Q: What does DFT-r2SCAN give for a (20-21)-oriented surface of CaCu2Al3 [P6/mmm]?
A: The electron work function is 3.88 eV.

Q: What does DFT-r2SCAN give for the (107) surface of W3Mo4 [I4/mmm]?
A: The electron work function is 4.64 eV.

Q: What does DFT-r2SCAN give for a (10-12)-oriented surface of GaHf3N2 [P6_3/mmc]?
A: The electron work function is 3.49 eV.

Q: What does r2SCAN+D4 give for a (0 4 1)-oriented surface of YTe5 [Cmcm]?
A: The electron work function is 4.95 eV.

Task: estimate the DFT-r2SCAN result for a (1 1 1)-oriented surface of Mg2Ni2Ga [C2/c] (spin polarization neglected).
Answer: electron work function 3.70 eV

Q: What does DFT-r2SCAN give for a (1 0 0)-oriented surface of KBaBi2O6 [I-42m]?
A: The electron work function is 5.85 eV.

Q: What does DFT-r2SCAN give for a (1 2 0)-oriented surface of MnPd3Ge2 [Pmc2_1]?
A: The electron work function is 4.52 eV.

Q: What does DFT-r2SCAN give for a (0 0 1)-oriented surface of DyPt8P2 [C2/m]?
A: The electron work function is 5.19 eV.

Q: What does DFT-r2SCAN give for the (101) surface of Ti2PtGa [I4/mmm]?
A: The electron work function is 4.10 eV.

Q: What does DFT-r2SCAN give for a (2 1 1)-oriented surface of ScFe4Si2 [Pnnm]?
A: The electron work function is 4.27 eV.

Q: What does DFT-r2SCAN give for a (3 1 -2)-oriented surface of W3Al8 [C2/m]?
A: The electron work function is 4.58 eV.

Q: What does DFT-r2SCAN give for the (10-10) surface of Hf2SnP [P63/mmc]?
A: The electron work function is 3.72 eV.

Task: estimate the DFT-r2SCAN result for a (1 0 0)-oriented surface of V3Te [Pm-3n].
Answer: electron work function 3.73 eV

Task: estimate the DFT-r2SCAN result for the (112) surface of BaNiIn2 [Cmcm] (no spin).
Answer: electron work function 3.18 eV

Task: estimate the DFT-r2SCAN result for a (10-14)-oriented surface of zeta-Ta4C3 [R-3m].
Answer: electron work function 3.55 eV

Task: estimate the DFT-r2SCAN result for a (0 0 1)-oriented surface of TbMnSi [P4/nmm].
Answer: electron work function 2.66 eV

Q: What does DFT-r2SCAN give for a (10-12)-oriented surface of FeCo3Al2 [P-3m1]?
A: The electron work function is 4.80 eV.

Task: estimate the DFT-r2SCAN result for the (131) surface of V13Re2 [P-1].
Answer: electron work function 4.77 eV

Task: estimate the r2SCAN+rVV10 result for a (0001)-oriented surface of TlSn4Se8 [R-3m].
Answer: electron work function 4.16 eV

Q: What does DFT-r2SCAN give for the (110) surface of Zr3Ir [I-42m]?
A: The electron work function is 3.53 eV.

Q: What does DFT-r2SCAN give for a (1 0 3)-oriented surface of Ti2V2Ni [I4/mmm] (spin polarization neglected)?
A: The electron work function is 3.87 eV.

Q: What does DFT-r2SCAN give for the (221) surface of CrAl3 [Pm-3m]?
A: The electron work function is 4.33 eV.

Q: What does DFT-r2SCAN give for a (1 3 0)-oriented surface of Sc4BiS2 [Cmcm]?
A: The electron work function is 3.34 eV.

Q: What does r2SCAN+rVV10 give for a (2 0 3)-oriented surface of Dy3TlS [Pnma]?
A: The electron work function is 3.35 eV.

Task: estimate the DFT-r2SCAN result for a (1 1 1)-oriented surface of MnIrSi [Pnma].
Answer: electron work function 4.52 eV

Q: What does DFT-r2SCAN give for a (1 0 0)-oriented surface of NiGa5 [I4/mcm] (spin polarization neglected)?
A: The electron work function is 4.49 eV.

Task: estimate the DFT-r2SCAN result for the (111) surface of MnGaGe [P4/nmm].
Answer: electron work function 4.31 eV

Task: estimate the DFT-r2SCAN result for a (20-21)-oriented surface of Sc3Al [P6_3/mmc].
Answer: electron work function 3.55 eV

Q: What does DFT-r2SCAN give for a (1 3 0)-oriented surface of ThAl4Si2 [Cmmm]?
A: The electron work function is 4.04 eV.

Q: What does DFT-r2SCAN give for the (11-20) surface of ThHg6 [R-3]?
A: The electron work function is 4.06 eV.

Q: What does DFT-r2SCAN give for a (10-11)-oriented surface of Nb4GaC2 [P6_3/mmc]?
A: The electron work function is 3.93 eV.

Q: What does DFT-r2SCAN give for a (2 0 1)-oriented surface of Ti2V3C4 [C2/m]?
A: The electron work function is 3.75 eV.